Compound; Case; Method; Minimum nonbonded O(ads)···Cu(surf) distance [Å]; Largest change in carbon-oxygen bond length on adsorption [Å]; Largest change in carbon-fluorine bond length on adsorption [Å]
COF2 adsorption complex on clean Cu(111); coverage 1.14 per nm², intact; r²SCAN+rVV10; 2.85; 0.005; -0.003